PET-OMat-S (machine-learned potential) run on ordered AlSb0.75As0.25 in Pm-3m finished: Voigt–Reuss–Hill shear modulus = 10.52 GPa, Young's modulus (Voigt–Reuss–Hill average) = 30.04 GPa, highest Gamma-point phonon wavenumber of the calculated cell = 219.1 1/cm, Poisson's ratio (Hill) = 0.428